Q: What does transition-state theory on HSE06-D3(BJ)//r2SCAN+rVV10 give for the reaction O-H* + HfCl4 → O-HfCl3* + HCl at a full inhibitor layer of (dimethylamino)dimethyl(octyl)silane (bound by SiMe2(nOct)(NMe2) + H* → SiC10H23* + C2H7N; 2.8 per nm²), less one molecule per cell, on amorphous SiO2 with 4.1 OH per 100 Å² of surface (1.45 nm² cell, gas at 10 Pa) (remark: not checked against measurements; an unconfirmed saddle; one patch of a glass that a learned potential made; the reference layer relaxed to a lower form; the slab has a lower form; with estimated vibrations)?
A: The Arrhenius activation energy of the surface reaction starting from the adsorbed state at 250 °C is 0.92 eV, the base-10 logarithm of the unimolecular rate constant from the adsorbed state in s⁻¹ at 250 °C is 4.3, the log10 of the reverse rate constant in s⁻¹ at 250 °C is 12.3 and the log10 γ (γ = reaction probability per collision) at 250 °C is -2.9.

Task: estimate the transition-state theory on r2SCAN+rVV10 result for the reaction GeCl4 → GeCl3* + Cl* on amorphous HfO2 with 6.7 OH per nm² (1.19 nm² cell, gas at 10 Pa) (remark: this method missed its lab check on sticking probabilities; a higher saddle may lie on the way; a lower path may exist; one patch of a glass that a learned potential made; the product can fall back, so it assumes a further step that takes 1 s; with estimated vibrations).
Answer: log10 of the net rate per site in s⁻¹ at 150 °C, for this reaction in the absence of competing ones 2.1, log10 of the net rate per site in s⁻¹ at 250 °C, for this reaction in the absence of competing ones 0.0, log10 of the net rate per site in s⁻¹ at 350 °C, for this reaction in the absence of competing ones -2.2 and log10 of the net rate per site in s⁻¹ at 450 °C, for this reaction in the absence of competing ones -3.9

Q: What does optB88-vdW//r2SCAN+rVV10 give for HfCl4 adsorbed on a full inhibitor layer of imidazole (bound by imidazole → C3H3N2* + ½ H2; 4.4 per nm²) on clean Ru(0001) surface (1.57 nm² cell) (remark: not checked against measurements)?
A: The molecular adsorption energy (negative if bound) is -1.62 eV.

Q: What does rev-vdW-DF2//r2SCAN+rVV10 give for the reaction [C2H4S2]H* + Ru(EtCp)2 → [C2H4S2]Ru(EtCp)* + EtCpH (Ru(EtCp)2 = bis(ethylcyclopentadienyl)ruthenium) at a full inhibitor layer of 1,2-ethanedithiol (bound by ethanedithiol → C2H5S2* + ½ H2; 6.1 per nm²) on bare Cu(111) (1.48 nm² cell) (remark: not checked against measurements)?
A: The saddle-point energy relative to the isolated reactants is 1.04 eV, the activation energy from the adsorbed state is 1.69 eV, the reaction energy from the separated reactants to the adsorbed products is -0.13 eV and the reaction energy to the fully separated products, referenced to the separated reactants is 1.22 eV.

Q: What does transition-state theory on optB88-vdW//r2SCAN+rVV10 give for the reaction Ru(tmm)(CO)3 → Ru(tmm)(CO)2* + CO* (Ru(tmm)(CO)3 = tricarbonyl(trimethylenemethane)ruthenium) at a full inhibitor layer of 1,3-dimethylimidazol-2-ylidene (bound by IMe → C5H7N2* + ½ H2; 3.4 per nm²), less one molecule per cell, on clean TiN(100) surface (1.78 nm² cell, gas at 10 Pa) (remark: not checked against measurements; a higher saddle may lie on the way; an unconfirmed saddle; its electronic state is in doubt; with estimated vibrations)?
A: The Arrhenius activation energy of the surface reaction starting from the adsorbed state at 250 °C is 1.36 eV, the base-10 logarithm of the unimolecular rate constant from the adsorbed state in s⁻¹ at 250 °C is -1.8, the log10 of the reverse rate constant in s⁻¹ at 250 °C is 3.0 and the base-10 logarithm of the per-site forward rate in s⁻¹ at 250 °C, assuming no reverse reaction is -7.7.

Q: What does transition-state theory on r2SCAN+rVV10 give for the reaction C5H7N2* + H2O → IMe + OH* at a full inhibitor layer of 1,3-dimethylimidazol-2-ylidene (bound by IMe → C5H7N2* + ½ H2; 3.4 per nm²) on clean W(110) surface (1.48 nm² cell, gas at 10 Pa) (remark: this method missed its lab check on layers' densities and losses; other bonds change too)?
A: The base-10 logarithm of the product desorption rate constant in s⁻¹ at 250 °C is 3.7 and the log10 γ (γ = reaction probability per collision) at 250 °C is -7.6.

Q: What does r2SCAN+rVV10 give for the reaction Ru(EtCp)2 → C14H17Ru* + H* (by C-H scission; Ru(EtCp)2 = bis(ethylcyclopentadienyl)ruthenium) at a full inhibitor layer of aniline (bound by aniline → C6H6N* + H*; 2.7 per nm²), less one molecule per cell, on bare NiSi(010) slab cut from the Pnma cell with b as its shortest edge (1.13 nm² cell) (remark: the slab has a lower form)?
A: The Bader charge of the reacting Ni atom at the transition state is 0.02 e, the Bader charge of the reacting C atom at the transition state is -0.27 e and the Bader charge of the reacting H atom at the transition state is -0.05 e.